DFT results

According to r2SCAN+U, Pt2CuCaO6 (Cmmm) (temperature: 300) (remark: without scattering by spins) has a lattice thermal conductivity in its best direction at 300 K by the Boltzmann equation in r2SCAN+U of 59.90 W/(m K), a mean lattice thermal conductivity with one isotope of each element at 300 K by the Boltzmann equation in r2SCAN+U of 40.57 W/(m K), a lattice thermal conductivity along a at 300 K by the Boltzmann equation in r2SCAN+U of 33.23 W/(m K), a lattice thermal conductivity along b at 300 K by the Boltzmann equation in r2SCAN+U of 26.47 W/(m K) and a lattice thermal conductivity along c at 300 K by the Boltzmann equation in r2SCAN+U of 59.90 W/(m K).

At the r2SCAN meta-GGA level, Th2CO2 (P-3m1) shows a density of 10.11 g/cm³, an energy above competing phases of 47 meV/atom and a cohesive energy of 7.68 eV/atom.

According to r2SCAN, from the optical spectrum, Ti7AlN8 (Fm-3m) has a plasma energy of the free electrons of 5.68 eV.

According to r2SCAN meta-GGA, Ru6Au7Ge2Si3 (P4/mmm) has an energy of formation of -0.23 eV per atom.

At the r2SCAN meta-GGA level, Ga2Zn2O5 (R3m) shows a volume of 10.9 Å³ per atom.

At the phonons at Γ and the response to a field (r2SCAN) level, hexagonal InGaO3 (P63/mmc) (temperature: 300, bands: hse06, carriers: electrons, doping: 19) shows a static permittivity, as AMSET was given it of 11.8 and a polar phonon's effective energy of 70 meV.

According to r2SCAN meta-GGA, V4P7 (P-42m) has a density of 4.74 g/cm³, a cohesive energy of 4.47 eV/atom and a states at Fermi level of 0.178 per eV per atom.

According to Meep, on r2SCAN with the gap of HSE06, TlNO3-III (Pnma) has a wire-grid extinction ratio at 193 nm of 26.5 dB and a wire-grid transmittance at 193 nm of 32 %.